Simulation summary

At the MACE-MPA-0 (machine-learned potential) level, BaYTi2O6 (space group #123) shows a formation enthalpy of -3.23 eV atom⁻¹.

At the PET-OMat-S (machine-learned potential) level, Ba4Mg8SnBiAs6 (space group I-42m) shows a formation enthalpy of -0.63 eV atom⁻¹.

According to DFT-r2SCAN, MgRh4Al3 (space group #141) has a formation enthalpy of -1.07 eV atom⁻¹.

At the DFT-PBEsol level, MgMn2Pt9 (space group #123) shows a formation enthalpy of -0.41 eV atom⁻¹.

According to MACE-MPA-0 (machine-learned potential), Hf6CrSn2 (space group P-62m) has a formation enthalpy of -0.26 eV atom⁻¹.

According to DFT (LDA), AgRu (space group #221) (remark: doubtful: it includes the strain energy of another functional's geometry) has a formation enthalpy of 0.90 eV atom⁻¹.

At the PET-OMAD-S (machine-learned potential) level, TiPtGe (space group #129) shows a formation enthalpy of -0.56 eV atom⁻¹.

At the DFT-PBEsol level, MgCu2HfTe4 (space group #121) shows a formation enthalpy of -0.35 eV atom⁻¹.

Experiment gives LaPd (Cmcm) a formation enthalpy of -150 kJ/mol, or -0.79 eV/atom (298 K, high temperature calorimetry). According to DFT-HSE06, LaPd (space group #63) has a formation enthalpy of -0.96 eV atom⁻¹.

At the DFT-HSE06 level, HfTi2PdNi3P4 (space group Pm) shows a formation enthalpy of -1.06 eV atom⁻¹.

According to PET-OMAD-S (machine-learned potential), Sn3SeTe2 (space group #71) has a formation enthalpy of -0.34 eV atom⁻¹.

At the RPA@PBEsol level, TaPdNi2 (space group P4/mmm) (remark: doubtful: it includes the strain energy of another functional's geometry) shows a formation enthalpy of -0.21 eV atom⁻¹.

At the SCAN level, Li2HfF6 (lithium hexafluorohafnate) (space group #149) (remark: doubtful: it includes the strain energy of another functional's geometry) shows a formation enthalpy of -3.71 eV atom⁻¹.

According to DFT-PBEsol, Hg2Cd3Se4Te (space group #44) has a formation enthalpy of -0.38 eV atom⁻¹.

At the DFT (LDA) level, SrPd2ZnAl (space group I-4m2) shows a formation enthalpy of -0.63 eV atom⁻¹.

At the SevenNet-l3i5 (machine-learned potential) level, BaTiS3 (barium titanium trisulfide) (space group #156) shows a formation enthalpy of -1.32 eV atom⁻¹.

According to DFT-r2SCAN, ZrNi2Cu3 (space group #191) has a formation enthalpy of -0.18 eV atom⁻¹.

At the DFT-PBEsol level, Pt2CoNi9 (space group P4/mmm) shows a formation enthalpy of -0.04 eV atom⁻¹.

According to DFT-HSE06, ScTlTe2O8 (space group #164) has a formation enthalpy of -1.42 eV atom⁻¹.

At the DFT-HSE06 level, NaAgGa2Te4 (space group #121) shows a formation enthalpy of -0.50 eV atom⁻¹.

At the PET-OMat-S (machine-learned potential) level, Ni3GeS4 (space group Pc) shows a formation enthalpy of -0.31 eV atom⁻¹.

At the DFT-HSE06 level, ordered Nb0.8Ta0.2C (space group #87) (remark: doubtful: it includes the strain energy of another functional's geometry) shows a formation enthalpy of -0.70 eV atom⁻¹.

At the DFT-PBEsol level, Cd8S5Se2Te (space group #156) shows a formation enthalpy of -0.55 eV atom⁻¹.

At the DFT (LDA) level, Ag2CdSnSTe3 (space group #9) (remark: doubtful: it includes the strain energy of another functional's geometry) shows a formation enthalpy of -0.15 eV atom⁻¹.